At the r²SCAN+U level, FeSrP$_{2}$O$_{7}$ (P2$_{1}$/c) shows a rms displacement along one axis at 0 K (Sr) of 0.042 Å, a rms displacement along one axis at 0 K (Fe) of 0.044 Å, a rms displacement along one axis at 0 K (P) of 0.041 Å and a rms displacement along one axis at 0 K (O) of 0.059 Å.
According to DFT (r2SCAN), Ir$_{2}$Ba$_{4}$O$_{9}$ (P$\bar{3}$m1) has a rms displacement along one axis at 0 K (Ba) of 0.037 Å, a rms displacement along one axis at 0 K (Ir) of 0.027 Å and a rms displacement along one axis at 0 K (O) of 0.064 Å.